Simulation summary

r²SCAN with semicore states gives a Zn atom (bonded to 4 O at 1.93 to 2.00 Å) in a-InGaZnO (In:Ga:Zn = 1:3:6) (defect-free, melt-quenched sample 4) (remark: such values missed their lab check; a learned potential made the glass) a ⁶⁷Zn quadrupole coupling constant (C_Q) of 8.5 MHz.
r²SCAN gives a Zn atom (neighbours O at 1.92, 1.94 and 1.94 Å; H at 1.64 Å; nearest metal Zn at 2.68 Å; 1.64 Å from the defect) at an O vacancy holding one H (charge -1; as H on metal; the missing O was bonded to 1 In and 3 Zn; nearest metals Zn at 1.5 Å, Zn at 1.8 Å, In at 2.0 Å, Zn at 2.5 Å and Zn at 3.1 Å) in amorphous In-Zn oxide (In:Zn = 1:3) (remark: such values missed their lab check; a learned potential made the glass; it may ionize in a larger cell; metals trap two of the electrons, and in HSE06 such forms are almost never as stable as charge +1; the sign means little, as η is near 1) a ⁶⁷Zn quadrupole coupling constant (C_Q) of -14.2 MHz and an asymmetry parameter of the nuclear quadrupole interaction of 0.97.
r²SCAN gives a Zn atom (bonded to 4 O; 3.84 Å from the defect) at an O vacancy holding two H (charge 0; as two H on metals; the missing O was bonded to 2 In and 2 Ga; nearest metals Ga at 1.8 Å, In at 2.1 Å, Ga at 2.4 Å, In at 2.5 Å and In at 3.6 Å) in non-crystalline InGaZnO4 formed by cooling at 270 kelvin per picosecond (remark: such values missed their lab check; a learned potential made the glass) a ⁶⁷Zn quadrupole coupling constant (C_Q) of -19.3 MHz and an asymmetry parameter of the nuclear quadrupole interaction of 0.85.
r²SCAN gives a Zn atom (with a share of the trapped electrons; neighbours O at 1.94, 2.02 and 2.02 Å; nearest metal In at 2.66 Å; 1.62 Å from the defect) at an O vacancy (charge 0; the missing O was bonded to 1 In, 1 Ga and 2 Zn; nearest metals Zn at 1.6 Å, In at 1.9 Å, Zn at 2.3 Å, Ga at 2.5 Å and Zn at 3.2 Å) in a-InGaZnO (In:Ga:Zn = 1:1:2) (remark: such values missed their lab check; a learned potential made the glass; it may ionize in a larger cell; includes a lasting rearrangement of the glass; the sign means little, as η is near 1) a ⁶⁷Zn quadrupole coupling constant (C_Q) of 14.4 MHz and an asymmetry parameter of the nuclear quadrupole interaction of 0.94.
r²SCAN predicts that a Zn atom (bonded to 4 O; 3.27 Å from the defect) at interstitial H (charge +1; as a hydroxyl; nearest metals Zn at 2.5 Å, Zn at 2.7 Å, Zn at 2.8 Å, Ga at 2.8 Å and Ga at 3.1 Å) in amorphous gallium zinc oxide with an atomic Ga:Zn ratio of 1:2 (remark: such values missed their lab check; a learned potential made the glass; includes a lasting rearrangement of the glass) has a ⁶⁷Zn quadrupole coupling constant (C_Q) of 23.1 MHz and an asymmetry parameter of the nuclear quadrupole interaction of 0.38.
r²SCAN predicts that a Zn atom (bonded to 4 O; 3.52 Å from the defect) at interstitial H (charge -1; as a hydroxyl; nearest metals Zn at 2.4 Å, Zn at 2.6 Å, Zn at 2.6 Å, Ga at 2.7 Å and In at 2.7 Å) in amorphous In-Ga-Zn oxide (In:Ga:Zn = 1:1:4) (remark: such values missed their lab check; a learned potential made the glass; the structure isn't a minimum in HSE06; it may ionize in a larger cell; metals trap two of the electrons, and in HSE06 such forms are almost never as stable as charge +1) has a ⁶⁷Zn quadrupole coupling constant (C_Q) of 13.1 MHz and an asymmetry parameter of the nuclear quadrupole interaction of 0.80.
r²SCAN gives a Zn atom (bonded to 4 O; to 5 O without the defect; 2.06 Å from the defect) at an O vacancy (charge 0; the missing O was bonded to 4 Zn; nearest metals Zn at 1.7 Å, Zn at 1.9 Å, Zn at 2.1 Å, Zn at 2.8 Å and Zn at 2.9 Å) in amorphous indium zinc oxide with an atomic In:Zn ratio of 1:5 (remark: such values missed their lab check; a learned potential made the glass; it may ionize in a larger cell) a ⁶⁷Zn quadrupole coupling constant (C_Q) of -12.7 MHz and an asymmetry parameter of the nuclear quadrupole interaction of 0.32.
LAK on r²SCAN geometries predicts that a Zn atom (with a share of the trapped electrons; neighbours O at 1.88, 2.03 and 2.26 Å; nearest metal Zn at 2.45 Å; 1.56 Å from the defect) at an O vacancy (charge 0; the missing O was bonded to 1 In and 3 Zn; nearest metals Zn at 1.5 Å, Zn at 1.6 Å, In at 2.0 Å, Zn at 3.1 Å and Ga at 3.6 Å) in a-InGaZnO (In:Ga:Zn = 2:1:2) (remark: such values missed their lab check; a learned potential made the glass; the sign means little, as η is near 1) has a ⁶⁷Zn quadrupole coupling constant (C_Q) of -28.9 MHz and an asymmetry parameter of the nuclear quadrupole interaction of 0.90.
LAK on r²SCAN geometries gives a Zn atom (bonded to 5 O; 4.00 Å from the defect) at an O vacancy (charge +2; the missing O was bonded to 1 In and 3 Zn; nearest metals Zn at 2.0 Å, In at 2.3 Å, Zn at 2.4 Å, Zn at 2.5 Å and In at 3.6 Å) in a-InGaZnO (In:Ga:Zn = 5:1:6) (remark: such values missed their lab check; a learned potential made the glass) a ⁶⁷Zn quadrupole coupling constant (C_Q) of 22.0 MHz.
r²SCAN gives a Zn atom (bonded to 4 O; 2.42 Å from the defect) at an O vacancy holding one H (charge -1; as H on metal; the missing O was bonded to 1 Ga and 3 Zn; nearest metals Ga at 1.5 Å, Zn at 1.7 Å, Zn at 1.8 Å, Zn at 2.0 Å and Ga at 3.3 Å) in amorphous gallium zinc oxide with an atomic Ga:Zn ratio of 1:1 (remark: such values missed their lab check; a learned potential made the glass; metals trap two of the electrons, and in HSE06 such forms are almost never as stable as charge +1) a ⁶⁷Zn quadrupole coupling constant (C_Q) of 20.2 MHz and an asymmetry parameter of the nuclear quadrupole interaction of 0.71.
HSE06 on r²SCAN geometries predicts that a Zn atom (bonded to 4 O; 2.67 Å from the defect) at interstitial H (charge +1; as a hydroxyl; nearest metals Zn at 2.4 Å, In at 2.4 Å, Zn at 2.5 Å, Zn at 2.7 Å and Zn at 2.7 Å) in amorphous In-Ga-Zn oxide (In:Ga:Zn = 1:3:2) (remark: such values missed their lab check; a learned potential made the glass) has a ⁶⁷Zn quadrupole coupling constant (C_Q) of -21.3 MHz.
r²SCAN with semicore states gives a Zn atom (bonded to 5 O at 2.01 to 2.33 Å) in amorphous In-Zn oxide (In:Zn = 1:2) (defect-free, quenched sample 1) (remark: such values missed their lab check; a learned potential made the glass) a ⁶⁷Zn quadrupole coupling constant (C_Q) of -16.5 MHz.